Computed values

We ran SevenNet-0+D3(BJ) (machine-learned potential) on the (001) NaInSi2O6 clinopyroxene surface (5.1 Å thick film) and found that its surface energy is 1.37 J/m².